DFT results

With HSE06 hybrid DFT, we obtain for EuTiO₃Cl (1 1 0) in No. 12 (10.7 Å film) an ionisation energy of 7.62 eV. Calculations on Cd₃S₂Te (0 1 0) in No. 43 (19.2 Å film) with HSE06 hybrid DFT yield an ionisation energy of 6.19 eV. Calculations on a 2D sheet of RhTeBr in No. 11 (2 layers) with EV93 yield an ionisation energy of 5.40 eV. With TASK, we obtain for ordered In₀.₄Ga₀.₆As₀.₄Sb₀.₆ (1 0 0) in No. 44 (8.6 Å film) an ionisation energy of 4.69 eV. Calculations on SrAu₂SnSe₄ (0 1 0) in No. 23 (15.8 Å film) with HSE06 hybrid DFT yield an ionisation energy of 5.84 eV. Calculations on a Te_I center in a sheet of cadmium(II) iodide (1 in 24) with HSE06 hybrid DFT yield an ionisation energy of 6.65 eV. Calculations on a 2D sheet of Mn₂CoO₆ with r2SCAN meta-GGA yield an ionisation energy of 8.47 eV. With DFT (PBEsol), we obtain for Rb₂Te₅ (1 1 0) in No. 12 (20.2 Å film) an ionisation energy of 3.56 eV. Calculations on a 2D sheet of ordered In₀.₇₅Ga₀.₂₅Te₀.₁₂₅Se₀.₈₇₅ with HSE06 hybrid DFT (remark: doubtful) yield an ionisation energy of 6.28 eV. With DFT (PBEsol), we obtain for ordered K₀.₅Na₀.₅TlO (0 1 0) in No. 8 (7.1 Å film) an ionisation energy of 3.81 eV. Calculations on Pb₂SnSTe₂ (11-20) in No. 156 (11.0 Å film) with DFT-LDA yield an ionisation energy of 4.87 eV. Calculations on a sheet of Mn2GeI6 in P-31m (2 layers) with SCAN+rVV10 (remark: not the ground state) yield an ionisation energy of 6.00 eV.